elemental silicon, defect pair of interstitial C and interstitial H, charge 0, spin 1/2, about C1 symmetry, nucleus: Si with 1 C at 1.89 Å and 3 Si at 2.32 to 2.43 Å, 3.15 Å from the atom with the most spin by DD-PBE0 on HSE06 geometries (remark: the isotropic part lacks core polarization) -> Fermi-contact hyperfine coupling a for silicon-29 -53.8 MHz, anisotropic ²⁹Si hyperfine constant b (A∥ = a + 2b) -1.48 MHz